Ni2In-type Cu₂In
functional: LDA
remark: doubtful: it includes the strain energy of another functional's geometry
ΔEf: 0.12 eV per atom
observed: formation enthalpy -24 kJ/mol (η)

AgBiO₂ (P4mm, tetragonal), at 6 GPa
functional: PET-OMAD-S (machine-learned potential)
V/N: 13.9 Å³/atom

Na₃Fe₃PtO₈ (R3̄m, rhombohedral)
functional: PBEsol
remark: not the ground state; doubtful: the cells may be in different spin or electronic states, so their differences needn't come from the stated change
V/N: 11.4 Å³/atom

ordered In₀.₂₅Ga₀.₂₅Al₀.₅N (Cm, monoclinic)
functional: LAK
ΔEf: -0.93 eV per atom